[RPBE ΔSCF on r2SCAN+rVV10 geometries] bare Ru(0001) slab, surface Ru atom (bonded to H and 9 Ru, and to 2 C of the adsorbate; 0.1 Å above the adsorbate-free surface's top heavy atom) beside intact adsorbed 3-hexyne, 0.99 nm⁻² coverage (remark: its lab check passed, but had no case like this): Ru 3d5/2 binding energy (referenced to the Fermi level, calibrated to one measured line) = 279.81 eV, Ru 3d5/2 relative binding energy (substrate line set to zero) = -0.18 eV